Computed values

- Cu7Zn (space group #225), Au_Zn, 1 in 4: BLYP (remark: doubtful: it includes the strain energy of another functional's geometry) substitution energy 0.07 eV